DFT results

According to PBE, Ca1 O4 Rh2 (space group Fd-3m) (+1.5% shear strain between [001] and [110]) has an energy relative to the unstrained cell of 0.514 meV/atom and a shear stress of 0.894 GPa.

At the PET-OMat-S (machine-learned potential) level, Ge1 Mg1 N2 (space group P3m1) (+0.8% uniaxial strain along [0001]) shows an energy relative to the unstrained cell of 0.650 meV/atom and a uniaxial stress, positive in tension of 2.145 GPa.

According to PET-OMat-S (machine-learned potential), HfV2C2Si (space group P3m1) (-3.6% biaxial strain in the (0001) plane) has an energy relative to the unstrained cell of 29.43 meV/atom and a mean in-plane stress, positive in tension of -11.30 GPa.

According to PBEsol, Br3 Cs1 Sr1 (space group Pnma) (-0.75% uniaxial strain along [010]) has an energy relative to the unstrained cell of 0.234 meV/atom and a uniaxial stress, positive in tension of -0.202 GPa.

At the GFN1-xTB (tight binding) level, Al1 Ga2 In1 P4 (space group Cm) (+1.5% shear strain between [010] and [001]) shows an energy relative to the unstrained cell of 0.567 meV/atom and a shear stress of 0.531 GPa.

According to GFN1-xTB (tight binding), Al1 As1 Ga3 P3 (space group R3m) (-1.5% biaxial strain in the (11-20) plane) has an energy relative to the unstrained cell of 4.258 meV/atom and a mean in-plane stress, positive in tension of -2.072 GPa.

At the MACE-MPA-0 (machine-learned potential) level, SnSi5C6 (space group P3m1) (-1.2% biaxial strain in the (10-10) plane) shows an energy relative to the unstrained cell of 4.616 meV/atom and a mean in-plane stress, positive in tension of -5.492 GPa.

At the rigid-ion Morse (force field) level, tetragonal BaTiO3 (+2.4% biaxial strain in the (100) plane) (remark: doubtful) shows an energy relative to the unstrained cell of 8.915 meV/atom and a mean in-plane stress, positive in tension of 4.477 GPa.

At the PET-MAD-S 1.6 (machine-learned potential) level, Hf1 N2 Zr1 (space group P4/mmm) (+0.8% biaxial strain in the (001) plane) shows an energy relative to the unstrained cell of 2.555 meV/atom and a mean in-plane stress, positive in tension of 4.216 GPa.

At the GFN1-xTB (tight binding) level, Ge7 Si1 (space group Pmm2) (-1% biaxial strain in the (100) plane) shows an energy relative to the unstrained cell of 1.969 meV/atom and a mean in-plane stress, positive in tension of -1.299 GPa.

At the SevenNet-0 (machine-learned potential) level, B19 MoIr (space group Pmma) (+2% uniaxial strain along [010], other dimensions held) shows an energy relative to the unstrained cell of 7.425 meV/atom and a uniaxial stress, positive in tension of 7.561 GPa.

At the CHGNet 0.3.0 (machine-learned potential) level, Heusler MnFe2Al (+2.4% uniaxial strain along [110]) (remark: not the ground state) shows an energy relative to the unstrained cell of 2.406 meV/atom and a uniaxial stress, positive in tension of 3.004 GPa.

According to PBEsol, SbNbO4 (space group Pna21) (+0.5% biaxial strain in the (001) plane) has an energy relative to the unstrained cell of 0.346 meV/atom and a mean in-plane stress, positive in tension of 0.804 GPa.

According to rev-vdW-DF2, alpha-SnSe (+1% uniaxial strain along [100]) has an energy relative to the unstrained cell of 0.430 meV/atom and a uniaxial stress, positive in tension of 0.533 GPa.

At the PBE level, skutterudite CoAs3 (+1.5% shear strain between [001] and [110]) shows an energy relative to the unstrained cell of 0.942 meV/atom and a shear stress of 1.141 GPa.

At the PBE+D3(BJ)-ATM level, AlN (space group F-43m) (-1% biaxial strain in the (111) plane) shows an energy relative to the unstrained cell of 3.289 meV/atom and a mean in-plane stress, positive in tension of -5.119 GPa.

According to r²SCAN, Au3 Cs1 Se2 (space group P-3m1) (-0.75% biaxial strain in the (10-10) plane) has an energy relative to the unstrained cell of 0.155 meV/atom and a mean in-plane stress, positive in tension of -0.105 GPa.

According to PET-OMat-S (machine-learned potential), Co2 Si2 Ti1 V1 (space group Pmc21) (+2.4% uniaxial strain along [001], other dimensions held) has an energy relative to the unstrained cell of 6.203 meV/atom and a uniaxial stress, positive in tension of 6.568 GPa.

According to PBEsol+U, S1 Se1 Zn2 (space group P-4m2) (+2.4% biaxial strain in the (110) plane) has an energy relative to the unstrained cell of 5.674 meV/atom and a mean in-plane stress, positive in tension of 1.980 GPa.

At the PBEsol level, K4ZnAsP (space group R3m) (+3% uniaxial strain along [11-20], other dimensions held) shows an energy relative to the unstrained cell of 2.722 meV/atom and a uniaxial stress, positive in tension of 0.870 GPa.

According to PET-OMAD-S (machine-learned potential), Ge1 Si1 (space group Pmma) (-2% biaxial strain in the (100) plane) has an energy relative to the unstrained cell of 8.743 meV/atom and a mean in-plane stress, positive in tension of -3.269 GPa.

At the r2SCAN+rVV10 level, Mo1 S8 Sn2 W1 (space group Pmm2) (-3% biaxial strain in the (100) plane) (remark: doubtful: it includes the strain energy of another functional's geometry) shows an energy relative to the unstrained cell of -3.607 meV/atom.

According to MACE-MPA-0 (machine-learned potential), Al1 In1 N4 Sc2 (space group Cmmm) (-2% uniaxial strain along [100]) has an energy relative to the unstrained cell of 5.210 meV/atom and a uniaxial stress, positive in tension of -7.578 GPa.

At the rigid-ion Morse (force field) level, Ge1 O8 Si1 Sn2 (space group Cmmm) (+0.75% uniaxial strain along [010]) shows an energy relative to the unstrained cell of 0.854 meV/atom and a uniaxial stress, positive in tension of 3.485 GPa.